{"formula": "ordered Ge0.75Si0.25Te", "sg": "Pmn21, no. 31", "xc": "r2SCAN+rVV10", "first-neighbor distance r(Si–Te) [Å]": 2.69, "first-neighbor distance r(Ge–Te) [Å]": 2.76}
{"formula": "RbCu2TaS4", "sg": "Ama2, no. 40", "xc": "r²SCAN", "first-neighbor distance r(Ta–S) [Å]": 2.28, "first-neighbor distance r(Cu–S) [Å]": 2.32, "first-neighbor distance r(Rb–S) [Å]": 3.51}
{"formula": "Tl3Mn2Se4", "sg": "C2/c, no. 15", "xc": "r2SCAN+rVV10", "first-neighbor distance r(Mn–Se) [Å]": 2.46, "first-neighbor distance r(Tl–Se) [Å]": 3.19}
{"formula": "La3IrIn", "sg": "P21/m, no. 11", "xc": "r²SCAN", "first-neighbor distance r(La–Ir) [Å]": 2.79, "first-neighbor distance r(Ir–In) [Å]": 2.92}
{"formula": "Ni2RuRh3", "sg": "Fddd, no. 70", "xc": "r²SCAN", "first-neighbor distance r(Ni–Rh) [Å]": 2.59, "first-neighbor distance r(Ru–Rh) [Å]": 2.62}
{"formula": "C8H11NO2S", "sg": "P-1, no. 2", "xc": "r2SCAN+rVV10", "first-neighbor distance r(H–N) [Å]": 1.02, "first-neighbor distance r(C–H) [Å]": 1.08, "nearest-neighbour spacing d(C–C) [Å]": 1.39, "first-neighbor distance r(O–S) [Å]": 1.44}
{"formula": "CeOs2B2", "sg": "Fddd, no. 70", "xc": "r²SCAN", "first-neighbor distance r(Os–B) [Å]": 2.08, "first-neighbor distance r(Ce–B) [Å]": 2.84}
{"formula": "Sr2GaRuO6", "sg": "Fm-3m, no. 225", "xc": "r²SCAN", "first-neighbor distance r(Ru–O) [Å]": 1.94, "first-neighbor distance r(Ga–O) [Å]": 1.96, "first-neighbor distance r(Sr–O) [Å]": 2.76}
{"formula": "K2Ta3WO12", "sg": "R-3m, no. 166", "xc": "r²SCAN", "first-neighbor distance r(W–O) [Å]": 1.90, "first-neighbor distance r(Ta–O) [Å]": 1.97, "first-neighbor distance r(K–O) [Å]": 3.16}
{"formula": "RbBaAlTe3", "sg": "Cmcm", "xc": "r2SCAN+rVV10", "first-neighbor distance r(Al–Te) [Å]": 2.58, "first-neighbor distance r(Ba–Te) [Å]": 3.45, "first-neighbor distance r(Rb–Te) [Å]": 3.67}
{"formula": "SrPtCuAl5", "sg": "Imm2, no. 44", "xc": "r²SCAN", "first-neighbor distance r(Cu–Al) [Å]": 2.34, "first-neighbor distance r(Pt–Al) [Å]": 2.41, "first-neighbor distance r(Sr–Cu) [Å]": 3.24}
{"formula": "Ca2MgIr3Ga4", "sg": "P-4m2, no. 115", "xc": "r²SCAN", "first-neighbor distance r(Ir–Ga) [Å]": 2.47, "first-neighbor distance r(Mg–Ga) [Å]": 2.61, "first-neighbor distance r(Ca–Ir) [Å]": 3.12}
{"formula": "SrLa2Te4", "sg": "Imma", "xc": "r2SCAN+rVV10", "first-neighbor distance r(La–Te) [Å]": 3.18, "first-neighbor distance r(Sr–Te) [Å]": 3.29}
{"formula": "KEr2CuS4", "sg": "Cmcm", "xc": "r²SCAN", "first-neighbor distance r(Cu–S) [Å]": 2.32, "first-neighbor distance r(Er–S) [Å]": 2.68, "first-neighbor distance r(K–S) [Å]": 3.08}
{"formula": "YPd4In2Ga", "sg": "R-3m, no. 166", "xc": "r²SCAN", "first-neighbor distance r(Pd–Ga) [Å]": 2.49, "first-neighbor distance r(Pd–In) [Å]": 2.73, "first-neighbor distance r(Y–Pd) [Å]": 2.99}
{"formula": "Y2Sc3Ga4", "sg": "P21/c, no. 14", "xc": "r²SCAN", "nearest-neighbour spacing d(Ga–Ga) [Å]": 2.57, "first-neighbor distance r(Sc–Ga) [Å]": 2.79, "first-neighbor distance r(Y–Ga) [Å]": 2.99}